## In2F3 (C2/m), (010) surface, 8.6 Å film
hybrid DFT (HSE06) results
ionization energy: 5.38 eV

## FeCo₅Ni₁₂ (Cmmm), (010)-oriented surface, 10.5 Å film
hybrid DFT (HSE06) results
remark: doubtful: it includes the strain energy of another functional's geometry
surface energy per unit area: 1.86 J m⁻²

## Pt₂Si (I4/mmm), Hf at the Pt position, 1 in 16
r²SCAN+SOC results
remark: doubtful
ΔE_sub: 0.81 eV

## A15 Nb₃Ge (Pm3̄n), Ni at the Nb position, 1 in 24
SOGGA results
DOS near E_F (about ±0.4 eV): 0.902 states/eV per atom